DFT results

Compound  Space group  System  Theory  Remark  Result
the first transition state in the aqueous cleavage of the Si-Cl bond of SiCl(OH)2-Cl by water (helped by HF)  -  3 further explicit waters, etchant at 1 mol/L, associative path; at this point: Si-O forms  B3LYP-D4/C-PCM  -  interatomic distance r(Si-Cl) for the bond to the departing group 2.093 angstrom; absolute value of the imaginary frequency 135 cm-1; forming Si–O bond distance 2.227 angstrom; forming bond–leaving group bond angle 83 °
gas-phase electron-impact dissociative ionization e + ZnCl₂(CO) → ZnCl₂⁺ + CO + 2e  -  -  ωB97M-V//ωB97X-D3(BJ)  not checked against measurements  thermodynamic energy threshold E_thr at 0 K 11.88 eV
TiSi2  Fddd  free-standing 1.32 nm diameter [010] nanowire, with a the shortest axis and c the longest, 81 atoms per repeat, as Ti27Si54  PBEsol on rescaled r²SCAN geometries  not checked against measurements; partly reconstructed from the ideal cut  energy per atom relative to the bulk crystal at 0 K 0.557 eV per atom; surface excess energy based on nominal area at 0 K 2.13 J m⁻²
gas-phase dissociation GeCl(NMe2)⁺ → GeCl + NMe2⁺  -  -  ωB97M-V//ωB97X-D3(BJ)  not checked against measurements; a ground state's spin is unsure; the ion is taken intact, though it has a lower isomer  E_diss at 0 K 3.77 eV
InGaZnO₄ (space group R3m) with 6.25% Lu substitution on the Zn sublattice (7.7×10²⁰ cm⁻³)  -  Ga and Zn on separate crystal planes, periodically arranged neutral dopants, cell fixed to the undoped r2SCAN one, spin-orbit interaction omitted  LAK on r²SCAN geometries  the same calculation in HSE06 missed its lab check  Moss–Burstein shift from rigid-band filling of the pure host to the same electron concentration 0.979 eV; optical effective mass of the undoped host in the rigid-band approximation at the same electron concentration 0.394 m₀; unscreened plasma energy of the undoped host in the rigid-band approximation at the same electron concentration 1.64 eV
wurtzite Ga0.75Sc0.25N with In on 16.7% of the cation sites  -  stress-free, one quasi-random Ga28Sc12In8N48 cell  r2SCAN meta-GGA  the same calculation in HSE06 missed its lab check  theoretical energy band gap (counting any defect levels) 2.3 eV
the reaction CH3N(CH3)CHCHN(CH3)CH3* + O* → CH3N(CH3)CHCN(CH3)CH3* + OH* on Co(0001)  -  -  harmonic transition-state theory on RPBE//rev-vdW-DF2  -  log10 of the forward rate coefficient in s⁻¹ per surface site at 200 °C, for unit coverages of the reactants 3.9; log10 of the forward rate coefficient in s⁻¹ per surface site at 300 °C, for unit coverages of the reactants 5.5; log10 of the forward rate coefficient in s⁻¹ per surface site at 400 °C, for unit coverages of the reactants 6.7; log10 k_b (s⁻¹ per site, unit coverages) at 300 °C 4.7
clean Pt(111) surface  -  surface Pt atom (bonded to 9 Pt, and to O of the adsorbate; 0.1 Å above the adsorbate-free surface's top heavy atom) beside the adsorbed product of the step MoO2Cl2 → MoO2Cl* + Cl*, surface coverage 0.94 nm⁻²  r²SCAN ΔSCF on r²SCAN+rVV10 geometries  its lab check passed, but had no case like this; the program warned about the relaxation's electronic state; the product may have lower forms  Fermi-referenced Pt 4f7/2 XPS binding energy calibrated to a single measured peak 71.29 eV; ΔE_B(Pt 4f7/2) relative to the substrate line 0.23 eV; Pt 4f7/2 XPS shift due to initial-state effects, measured from the substrate's own peak 0.20 eV; final-state (screening) contribution to the Pt 4f7/2 binding energy shift from the substrate line 0.03 eV
β-Si₃N₄(0001) with NH₂ and NH coverages of 6.0 and 6.0 nm⁻²  -  band of the symmetric N-H stretch of weakly hydrogen-bonded NH2 bonded to Si (4 modes per cell) at the reacting site before the step N-H* + SiMe3(NMe2) → N-SiMe2(NMe2)* + CH4, slab model with a cell area of 1.5 nm²  r²SCAN+rVV10  -  average interatomic distance in the bonds that stretch 1.011 angstrom; k_∥ (Cartesian, interatomic, along the bond) 41.8 eV/Å²; hydrogen-bonding distance r(H···N) 2.24 angstrom
the gas-phase reaction Hf(NHtBu)4 → Hf(NHtBu)3 + NHtBu  -  -  r²SCAN-D4//PBE0-D3(BJ)  not checked against measurements  enthalpy of bond dissociation at 298 K 387.3 kJ/mol
HfSi₂  #63  silicon self-interstitial (Siᵢ)  PBEsol + transition-state theory with r²SCAN vibrations  the same calculation in r2SCAN missed its lab check on diffusion in compounds  log10 D_d ∥ c (defect diffusivity in cm²/s, T = 300 °C) -9.4
gas-phase dissociation ZnEt(OH) → ZnEt + OH  -  -  ωB97M-V//ωB97X-D3(BJ)  not checked against measurements  energy required to break the bond at T = 0 K 4.32 eV
pristine NiAl (110) facet  -  surface Ni atom (bonded to 6 Al and 4 Ni, and to Si of the adsorbate; 0.2 Å below the adsorbate-free surface's top heavy atom) beside intact adsorbed Si(OEt)4, surface coverage 1.08 nm⁻²  r²SCAN ΔSCF on r²SCAN+rVV10 geometries  its lab check passed, but had no case like this; partly dissociated, with a bond stretched by over 18%  Fermi-referenced Ni 2p3/2 XPS binding energy calibrated to a single measured peak 853.32 eV; ΔE_B(Ni 2p3/2) relative to the substrate line 0.45 eV; Ni 2p3/2 XPS shift due to initial-state effects, measured from the substrate's own peak 0.33 eV; final-state (screening) contribution to the Ni 2p3/2 binding energy shift from the substrate line 0.12 eV
ScF₃(100) slab at its fivefold-coordinated site  -  reaction Sc(CO)* + 3 F* → Sc vacancy + ScF3(CO)(g) at a top Sc atom (originally bonded to 5 F), in-plane supercell area: 1.62 nm2  HSE06-D3(BJ)//r²SCAN+rVV10  not checked against measurements; the vacancy's form may be peculiar to r2SCAN+rVV10  desorption energy of the etching product 5.89 eV
reaction Ru(acac)2(CO)2* → Ru(CH3C(O)CC(CH3)O)(acac)(CO)2* + H* on Ru/Si-terminated CsCl-type RuSi(110)  -  acac: acetylacetonate  harmonic transition-state theory on optB88-vdW//rev-vdW-DF2  the same calculation in rev-vdW-DF2 missed its lab check on barriers  log10(k_1/s⁻¹), forward step, T = 200 °C 2.2; log10(k_1/s⁻¹), forward step, T = 300 °C 3.9; log10(k_1/s⁻¹), forward step, T = 400 °C 5.1; log10 k_b (s⁻¹ per site, unit coverages) at 300 °C -4.6; log10 of the reactive uptake coefficient per gas-surface collision at T = 300 °C -7.8
Ru₂Si  #62  -  r2SCAN meta-GGA  not checked against measurements  area fraction of open FS sheets 94 %; contribution of closed hole sheets to the total Fermi surface area 4 %; closed electron pockets, proportion of FS area 1 %
amorphous In-Ga oxide (In:Ga = 2:1)  -  O atom (bonded to 2 In and 2 Ga; 3.70 Å from the defect) at interstitial H (charge +1; as a hydroxyl; nearest metals Ga at 2.4 Å, In at 2.7 Å, Ga at 2.8 Å, Ga at 3.0 Å and In at 3.2 Å)  r2SCAN meta-GGA  not checked against measurements; a learned potential made the glass; without the cell's charged background, about 0.2 eV higher per unit of positive charge; with the core hole its sign may differ  initial-state ΔBE(O 1s) vs. the O mean in the defect-free film -0.03 eV; initial-state ΔBE(O 1s) vs. the same atom without the defect 0.07 eV
gas-phase reaction SiCl3(OMe) → SiCl2(OMe) + Cl  -  -  a collision-limit estimate on CCSD(T)//PBE0-D3(BJ)  not checked against measurements  log10(k∞,max/s⁻¹) at 200 °C -33.9; log10(k∞,max/s⁻¹) at 300 °C -24.9; log10(k∞,max/s⁻¹) at 400 °C -18.6
amorphous SiO2 with 4.1 OH per nm²  -  N atom (in C11H24N3Zr; bonded to H, 2 C and Zr; donating an H bond to O) of reacted ZrCp(NMe2)3 (turned into C11H24N3Zr (with H from the slab, on O)), coverage 0.69 per nm²  HSE06 ΔSCF on r²SCAN+rVV10 geometries  not checked against measurements; one small patch, and a learned potential made the glass; the surface is metastable, as it has a lower form; other products may be lower  N 1s core-level shift relative to N bonded to 2 C and Zr in gas-phase ZrCp(NMe2)3 1.92 eV
BaCd₂  #74  structure optimized with r2SCAN, axes chosen so that c > b > a  PBEsol + Boltzmann transport with a constant relaxation time  the same calculation in r2SCAN missed its lab check on Hall coefficients for a constant mean free path; the mean Hall coefficient's sign depends on the scattering that is assumed  weak-field ordinary Hall coefficient at 295 K with the magnetic field along the a axis -0.779 ×10⁻¹⁰ m³/C; ordinary Hall coefficient R_0 at 295 K in a weak field parallel to b (negative for electron-like carriers) 13.3 ×10⁻¹⁰ m³/C; ordinary part of the weak-field Hall coefficient at 295 K for H//c (R_H < 0 if electron-like) 2.57 ×10⁻¹⁰ m³/C; directionally averaged low-field Hall coefficient R_0 at T = 295 K 5.04 ×10⁻¹⁰ m³/C
rutile TiO2 with 1 Zn for Ti and 1 O vacancy in 12 formula units  -  lowest arrangement found, stress-free, space group Pm  DFT (PBEsol)  not checked against measurements  lowest zone-centre optical mode frequency (35-atom cell, LO–TO splitting neglected) 33 cm-1; highest long-wavelength optical phonon frequency (35-atom cell, no longitudinal-transverse splitting) 852 cm-1
o-HfO₂  #29  hydrogen–aluminum defect pair (Hᵢ–Al(Hf)), charge -2, C1 symmetry, local vibrational mode: the highest of 3  RPBE at r²SCAN's lattice  -  harmonic wavenumber for a supercell of 96 lattice sites with single-k-point sampling 1547 cm-1
gaseous HfF2(NH3)  -  name: amminedifluorohafnium  ωB97X-D3(BJ)  -  r(Hf-F) (center to ligand) 1.911 angstrom; r(Hf-N) 2.367 angstrom; F–Hf–F valence angle 116 °; narrowest F–Hf–N angle 81 °; widest F–Hf–N angle 163 °
amorphous InGaZnO4 (cooled at 270 K/ps)  -  O atom (bonded to 3 In at 2.12 to 2.18 Å), defect-free, quenched sample 1  HSE06 on r²SCAN geometries  such values missed their lab check; a learned potential made the glass  oxygen-17 quadrupolar coupling C_Q 4.22 MHz
aqueous cleavage of the Si-Cl bond of Si(OSiH3)(OH)2-Cl (a cluster model of SiO2 with leftover Cl) by water  -  model with 3 extra explicit waters, reacting directly in pure water without forming an adduct  LC-ωPBE-D3(BJ)/SMD//B3LYP-D4  this method missed its lab check  Gibbs free energy of association of the separated reactants into the reactant complex at 25 °C 8.1 kJ/mol; ΔG‡ relative to separated reactants (Si-O forming, Si-Cl breaking, H transfer, 25 °C) 44.2 kJ/mol; product-complex free energy at 25 °C, referenced to the free reactants -16.0 kJ/mol
gaseous SnF4(OH2)  -  name: aquatetrafluorotin  r²SCAN-D4//ωB97X-D3(BJ)  not checked against measurements; DFT may falsely share the charge between the ion's pieces  adiabatic ionisation energy (cation relaxes to weakly associated fragments) 11.84 eV
gaseous PdCp⁺  -  cation of: (cyclopentadienyl)palladium  ωB97M-V//ωB97X-D3(BJ)  -  GS spin multiplicity 3
a-InZnO (In:Zn = 1:3)  -  O atom (neighbours Zn at 1.87 Å (which has 3 O), Zn at 2.00 Å (5 O), Zn at 2.01 Å (4 O), In at 2.26 Å (6 O); 3.16 Å from the defect) at an O vacancy (charge 0; the missing O was bonded to 1 In and 3 Zn; nearest metals Zn at 1.7 Å, Zn at 1.8 Å, In at 2.0 Å, Zn at 2.4 Å and In at 3.3 Å)  r2SCAN meta-GGA  such values missed their lab check; a learned potential made the glass  oxygen-17 quadrupolar coupling C_Q -2.70 MHz; quadrupolar asymmetry parameter η_Q 0.39
bixbyite In₂O₃  #206  oxygen–titanium defect pair (Oᵢ–Ti(In)), charge 0, spin 1/2, on the In site with 6 O at a mean 2.19 Å, about C1 symmetry, nucleus: In with 6 O at 2.13 to 2.21 Å, 2.15 Å from the atom with the most spin  r²SCAN on HSE06 geometries  this charge is never the stable one; the isotropic part lacks core polarization  Fermi contact hyperfine parameter a of ¹¹⁵In -41.2 MHz; anisotropic ¹¹⁵In hyperfine interaction constant b (A∥ = a + 2b) -1.04 MHz
amorphous InGaZnO_x (In/Ga/Zn molar ratio 2/1/2)  -  Zn atom (bonded to 4 O; to 5 O without the defect; 2.67 Å from the defect) at an O vacancy (charge +2; the missing O was bonded to 2 In and 1 Zn; nearest metals In at 2.1 Å, In at 2.4 Å, Zn at 2.7 Å, Ga at 3.1 Å and Zn at 3.4 Å)  LAK on r²SCAN geometries  such values missed their lab check; a learned potential made the glass  C_Q(⁶⁷Zn) 13.0 MHz
bcc Mo symmetric tilt Σ9 (114)/[11̄0] GB with Ag solute  -  solute concentration at the boundary of 1 atom/0.84 nm²  DFT (PBEsol)  only its sign in r2SCAN was checked against measurements  effect of solute on work of separation, per solute atom, Rice-Wang (positive = cohesion-enhancing, negative = embrittling), ground-state solute site on either fracture surface -1.23 eV
Ga₂O₃ (amorphous)  -  O atom (bonded to 4 Ga; 2.77 Å from the defect) at an O vacancy holding one H (charge -1; as H on metal; the missing O was bonded to 3 Ga; nearest metals Ga at 1.6 Å, Ga at 1.6 Å, Ga at 2.1 Å, Ga at 3.3 Å and Ga at 3.4 Å)  HSE06 on r²SCAN geometries  such values missed their lab check; a learned potential made the glass; metals trap two of the electrons, and in HSE06 such forms are almost never as stable as charge +1  oxygen-17 quadrupolar coupling C_Q -3.19 MHz